Computed values

ordered Sc₀.₆Al₀.₂Ga₀.₂N (space group Imm2)
functional: DFT (LDA)
hole conductivity effective mass (directional harmonic mean): 0.416 mₑ